DFT results

Task: estimate the r²SCANh result for Pt35SnS36 (#47).
Answer: magnetization M 0.00 μ_B/atom

Task: estimate the r²SCAN+rVV10 result for anorpiment (arsenic(III) sulfide) (remark: no self-trapped carrier was found).
Answer: hole self-trapping energy 0.00 eV

Q: What does DFT (PBEsol) give for Hf3HgB4Bi (P3m1)?
A: The E_form is -0.72 eV per atom.

Task: estimate the r²SCANh result for Sr16Sn7PoO32 (P2/m).
Answer: volume 15.1 Å^3/atom

Q: What does DFT (r2SCAN) give for the (11-1) facet of Tm2Ru2Sn (#15)?
A: The r2SCAN molecular adsorption energy of N2 is -1.78 eV.

Task: estimate the HSE06+D3 result for SiAsSe (#52).
Answer: calculated band gap 2.73 eV

Q: What does the study of doping limits (r²SCAN+rVV10, against HSE06's band edges) give for KInGe4Se6S4 (#82)?
A: The p-type pinning level E_pin − E_VBM is 1.19 eV, the n-type doping limit below the conduction band minimum is 1.06 eV and the min(n-type doping limit below CBM, p-type doping limit above VBM) is 1.06 eV.

Q: What does hybrid DFT (HSE06) give for palladium tetrafluoride (#43)?
A: The calculated band gap is 2.99 eV.